Simulation summary

DFT (PBEsol) run on α-alumina (space group R3̄c), point defect Coᵢ, in the most stable geometry along its diffusion pathway (remark: the supercell may bias an open shell's anisotropy; not checked against measurements) finished: min eig(P_ij), elastic dipole tensor, q = +3, E_F − E_VBM = 0 (positive for expansion) = 6.3 eV, middle of the three eigenvalues of the elastic dipole P, charge state q = +3, Fermi level pinned at the VBM, P > 0 for expansion = 6.3 eV, largest principal value of the elastic dipole tensor in charge state +3 with the Fermi level at the VBM (positive for lattice expansion) = 40.9 eV